Q: What does r²SCAN+rVV10 give for V₂GaC MAX phase?
A: The density of electronic states g(E) within roughly 0.4 eV on either side of the Fermi level is 0.549 states/eV per atom.

Q: What does r2SCAN give for ZrTaV₂Ge₂ (#99)?
A: The lattice constant a is 3.643 angstrom and the unit-cell parameter c is 7.208 angstrom.